Computed values

We ran vdW-DF-cx on Zn2Cu (P4/nmm) (-2.4% biaxial strain in the (001) plane) and found that its density of states within about 0.2 eV of the Fermi level is 0.222 states/eV per atom.
We ran mBEEF on VPd2Au (P4/mmm) and found that its formation energy is -0.27 eV per atom.
We ran PET-OMat-S+D3(BJ) (machine-learned potential) on Na3WO3F3 (#146) and found that its bulk modulus is 51 GPa.
We ran SCAN on Ni2CuMg3 (P-3m1) and found that its calculated band gap is 0.00 eV.
We ran DFT (PBEsol) on Mg2CdZnSe4 (#115) and found that its static dielectric constant is 8.8.
When LaHg3Si (Fmm2) is calculated with SOGGA, the density of states within about 0.4 eV of the Fermi level is 0.323 states/eV per atom.
When GaAlP2 (R3m) is calculated with PET-OMAD-S (machine-learned potential), the volume is 20.5 Å³ per atom.
We ran r2SCAN meta-GGA on α-LiMgP and found that its volume is 17.8 Å³ per atom.
We ran DFT (PBEsol) on Rb4Li4TeSe3 (#107) and found that its electron effective mass is 0.25 electron masses.
When MgSn (Pm-3m) (on the lattice of InSn) is calculated with LDA+SOC (remark: doubtful), the mean Fermi velocity is 11.39 10⁵ m/s.
When CuY3N2S2 (P-4m2) is calculated with DFT (PBEsol) (remark: without LO-TO splitting), the highest zone-center phonon is 507 cm⁻¹.
We ran HSE06 hybrid DFT on ScAsS2 (#15) and found that its calculated band gap is 0.00 eV.
We ran DFT (PBEsol) on WPt (#38) and found that its elastic Debye temperature is 359.9 K.
When CdZn3Se3Te (#25) is calculated with DFT-LDA, the formation energy is -0.56 eV per atom.
When Sc2MoAl5 (#107) is calculated with PET-OMat-S (machine-learned potential) (remark: doubtful: the cell is unstable against strain in DFT), the elastic constant C11 is 108.6 GPa, the elastic constant C12 is 113.5 GPa, the elastic constant C13 is 68.88 GPa, the elastic constant C33 is 165.7 GPa and the elastic constant C44 is 10.98 GPa.
We ran TPSSh on Mg2Cd2ZnTe5 (#119) and found that its calculated band gap is 2.09 eV.
We ran DFT (PBEsol) on Zn2ScGa3O8 (#166) and found that its electron effective mass is 0.26 electron masses.
We ran DFT (PBEsol) on SrPbCdO2ICl (#8) and found that its volume is 23.6 Å³ per atom.
We ran DFT (PBEsol) on cubic double perovskite Sr2AlTaO6 and found that its volume is 11.8 Å³ per atom.
When Ga2SnTe4 (#12) is calculated with HSE12s (remark: doubtful: this method may have relaxed the cell to another structure than the given one), the density of states within about 0.2 eV of the Fermi level is 0.092 states/eV per atom.
We ran MACE-MPA-0 (machine-learned potential) on ScGeIO6 (#149) and found that its volume is 13.8 Å³ per atom.
We ran DFT-LDA on V6PdSi (#200) and found that its density of states within about 0.2 eV of the Fermi level is 1.647 states/eV per atom, its shear modulus (Hill average) is 90.75 GPa, its Young's modulus (Hill average) is 240.2 GPa, its elastic constant C11 is 372.5 GPa, its elastic constant C12 is 153.4 GPa and its elastic constant C44 is 80.02 GPa.
We ran r2SCAN meta-GGA on RbHgBiF6 (P312) and found that its lattice constant a is 6.253 Å, its density is 5.333 g/cm³ and its mean distance to the nearest neighbour is 2.338 Å.
We ran DFT (PBEsol) on Al4PAsSb2 (P-4m2) (remark: without LO-TO splitting) and found that its highest zone-center phonon is 393 cm⁻¹.
When BaPtTe (#187) is calculated with N12, the volume is 28.2 Å³ per atom.
We ran RPA@r2SCAN on TiVB4 (#191) and found that its formation energy is -0.88 eV per atom.
When CaAgSi3 (#107) is calculated with optB86b-vdW, the density of states within about 0.2 eV of the Fermi level is 0.222 states/eV per atom.
When NbRhPtCu (#119) is calculated with DFT-LDA, the density of states within about 0.2 eV of the Fermi level is 0.413 states/eV per atom and the mean Fermi velocity is 5.756 10⁵ m/s.
When Au5Se (P-62m) is calculated with r2SCAN meta-GGA, the formation energy is 0.16 eV per atom.
We ran DFT (PBEsol) on CaZn7O8 (#156) (+1.5% biaxial strain in the (10-10) plane) (remark: doubtful) and found that its mean electronic relative permittivity is 4.874 and its long-wavelength refractive index (mean over directions) is 2.208.
We ran HSE06 hybrid DFT on ScAg2Ga (#123) and found that its calculated band gap is 0.00 eV.
We ran HSE06 hybrid DFT on CaSc2O4 (#227) and found that its electron effective mass is 0.82 electron masses.